DFT results

| crystal | system | functional | remark | broken backbonds per supercell |
|---|---|---|---|---|
| rearranged F-containing amorphous SiO2 after replacement of 0.7 O/nm² with 2 F each | cell area 1.45 nm² | r2SCAN+rVV10 | one patch of a glass that a learned potential made | 0.0 |
| initially clean Cu(110) after adsorption of 2.8 N atoms per nm² | cell area 0.72 nm² | r2SCAN+rVV10 | - | 0.0 |
| initially clean Al(111) after adsorption of 14.5 O atoms per nm² | cell area 0.83 nm² | r2SCAN+rVV10 | - | 0.0 |
| initially bare Si(100), with buckled dimers (p(2×2)), after adsorbing 1.7 Cl per nm² | 1.18 nm² cell | r2SCAN+rVV10 | - | 0.0 |
| Br-substituted anatase TiO2(101), with 3.4 O/nm² of the initially bare surface replaced by 2 Br per O | cell area 1.16 nm² | r2SCAN+rVV10 | - | 0.0 |
| AlN(10-10), with one NH2 on each top Al and one H on each top N, after adsorbing 6.5 HCl per nm² | cell area 0.93 nm² | r2SCAN+rVV10 | - | 0.0 |
| initially clean Ni(100) after adsorption of 1.0 S atoms per nm² | cell area 0.96 nm² | r2SCAN+rVV10 | - | 0.0 |
| pristine monoclinic ZrO2(-111) slab after swapping 6.8 O atoms per nm² for 2 Cl atoms each | cell area 1.33 nm² | r2SCAN+rVV10 | a rebuilt layer, which a real surface needn't reach | 3 |